formula & symmetry & case & method & remark & result \\
\hline
adsorbate-free Pd (111) facet & - & C atom (in C2H5Ga; bonded to 2 H, C and Ga) of reacted GaEt3 (split into C2H5Ga (on Pd) and 2 × C2H5 (on Pd)), coverage 0.95 × 10¹⁴ cm⁻² & r²SCAN on r²SCAN+rVV10 geometries & other products may be lower & Bader charge of C (ground state) -0.36 e; Bader charge of C (with the core hole, counting its charge) -1.15 e; adsorbate's gain of Bader electrons with the core hole (which overstates the charge transfer) 0.81 \\
monoclinic HfO$_{2}$ & - & defect pair of Ti replacing Hf and F replacing O (Ti$_\text{Hf}$–F$_\text{O}$), charge -1, spin 1, on the O site with 3 Hf at a mean 2.08 Å, about C1 symmetry, nucleus: O with 3 Hf at 2.10 to 2.19 Å and 1 Ti at 2.23 Å, 2.23 Å from the atom with the most spin & DD-PBE0 on HSE06 geometries & the sign means little, as η is near 1 & quadrupole coupling eQVzz/h of ¹⁷O 0.62 MHz \\
amorphous Ga-Zn-O with Ga:Zn = 1:2 & - & Zn atom (bonded to 4 O; 3.62 Å from the defect) at an O vacancy (charge +2; the missing O was bonded to 3 Zn; nearest metals Zn at 2.1 Å, Zn at 2.7 Å, Zn at 2.7 Å, Ga at 3.2 Å and Zn at 3.3 Å) & r²SCAN & not checked against measurements; a learned potential made the glass; includes a lasting rearrangement of the glass; without the cell's charged background, about 0.2 eV higher per unit of positive charge; with the core hole its sign may differ & initial-state Zn 1s binding-energy shift (relative to its element's mean in the defect-free film) -0.05 eV; initial-state Zn 1s binding-energy shift (relative to the same atom without the defect) 0.51 eV \\
amorphous In-Zn-O with In:Zn = 5:1 & - & In atom (bonded to 6 O; 3.06 Å from the defect) at interstitial H (charge +1; as a hydroxyl; nearest metals Zn at 2.5 Å, In at 2.6 Å, In at 2.7 Å, In at 2.9 Å and In at 3.1 Å) & r²SCAN & not checked against measurements; a learned potential made the glass; without the cell's charged background, about 0.2 eV higher per unit of positive charge; with the core hole its sign may differ & initial-state In 1s binding-energy shift (relative to its element's mean in the defect-free film) -0.07 eV; initial-state In 1s binding-energy shift (relative to the same atom without the defect) 0.30 eV \\
the reaction Ni(CH2CHCH)* → Ni* + CH2CHCH* on Ni/Si-terminated NiSi(010) (axes b < a < c) & - & - & optB88-vdW//rev-vdW-DF2 & the same calculation in rev-vdW-DF2 missed its lab check & activation barrier from the adsorbed reactant 0.78 eV \\
diamond(111), with one H on each top C atom, after adsorbing 1.1 HF per nm² & - & reaction HF(g) → HF(surface, split or whole), 0.88 nm² surface cell & HSE06//r²SCAN+rVV10 & r2SCAN+rVV10 missed its lab check on metals; a rebuilt layer, which a real surface needn't reach; this coverage is unstable against its neighbours, or a lower structure was missed & mean reaction energy (from zero up to this coverage) 2.96 eV \\
adsorbate-free GaN(10$\bar{1}$0) & - & ordered monolayer of the carboxylic acid C13H10O2 (R-COOH → RCOO* + H*, R = biphenyl-4-yl, H* on a surface anion), 3.04 molecules per square nanometre, with 1 in the computational cell & rev-vdW-DF2 & this kind of calculation missed its lab check & monolayer thickness (from the uncoated surface's top atom to the molecules', not counting H) 8.0 Å \\
In3AlAs4 & P-43m & Li on Al's site, an ordered alloy, with the pure elements as reservoirs & rev-vdW-DF2 with HSE06 band edges & not checked against measurements & formation energy with Fermi level in mid gap 1.36 eV; most stable charge with Fermi level in mid gap -2 e \\
amorphous oxide with a metal composition of In:Ga:Zn = 1:4:1 & - & In atom (bonded to 6 O at 2.11 to 2.28 Å), defect-free quenched configuration #8 & r²SCAN with semicore states & such values missed their lab check, which had only other elements; a learned potential made the glass; the sign means little, as η is near 1 & quadrupole coupling C_Q of ¹¹⁵In 165 MHz \\
an As vacancy near the interface of pseudomorphic In0.5Ga0.5P on GaAs(001) & - & 7.7 Å into the GaAs from interface 1, at a site bonded to 4 Ga & HSE & one site in one model; the defect moves or rebonds away from this site; not converged with the cell's size; this method missed its lab check & transition level above valence band of GaAs (-1/-3) 0.95 eV; transition level below conduction band of GaAs (-1/-3) 0.30 eV; transition level above valence band of In0.5Ga0.5P (-1/-3) 1.30 eV; transition level below conduction band of In0.5Ga0.5P (-1/-3) 0.45 eV \\
the reaction CH3CH2I* → C2H5* + I* on Mo(110) precovered with 10.7 F per nm² & - & 1.12 nm² cell & RPBE//rev-vdW-DF2 & not checked against measurements; the layer rearranges into a higher form than its reference, and a lower one may exist; the layer has a lower arrangement that the search missed & reaction energy (each species adsorbed separately) -1.25 eV \\
ordered Hf$_{0.5}$Zr$_{0.5}$O$_{2}$ & Pc & defect pair of W replacing Hf and Si replacing Hf (W$_\text{Hf}$–Si$_\text{Hf}$), polar orthorhombic phase, Hf and Zr in alternate (001) planes, charge 0, spin 1, about C1 symmetry, nucleus: Hf with 7 O at 2.03 to 2.30 Å, 3.74 Å from the atom with the most spin & DD-PBE0 on HSE06 geometries & hardly checked against measurements for such a metal; the isotropic part lacks core polarization & isotropic ¹⁷⁷Hf hyperfine coupling a 3.38 MHz; axial ¹⁷⁷Hf hyperfine coupling b (A∥ = a + 2b) 0.29 MHz \\
Rh & Fm-3m & solute Ru on the (111) surface, unreconstructed, with the B step (close-packed, with a triangular microfacet), on the vicinal (332) surface with terraces 12.3 Å wide, one Ru per 8.0 Å of step, with Ru as an adatom on the terrace, in an hcp hollow & LDA on rescaled PBEsol geometries & - & magnetic moment of Ru 0.0 μB \\
one H atom on freestanding h-BN monolayer with a Stone–Thrower–Wales defect & - & at the top of the barrier to passing through, sides of the relaxed defect inequivalent, one called upper & RPBE-D3(0) on r²SCAN+rVV10 geometries & the atom heals the defect & net spin moment 1 μB \\
amorphous oxide with a metal composition of In:Ga:Zn = 10:1:1 & - & O atom (bonded to 3 In at 2.14 to 2.21 Å), defect-free quenched configuration #7 & r²SCAN with semicore states & such values missed their lab check; a learned potential made the glass & quadrupole coupling C_Q of ¹⁷O 2.37 MHz \\
GaP & - & defect pair of O replacing P and Mg replacing Ga (O$_\text{P}$–Mg$_\text{Ga}$), charge -1, spin 1/2, about Cs symmetry, nucleus: P with 4 Ga at 2.35 to 2.37 Å, 2.36 Å from the atom with the most spin, mean of 2 alike & DD-PBE0 on HSE06 geometries & - & net spin on the atom (in its Voronoi cell) 0.066 electrons \\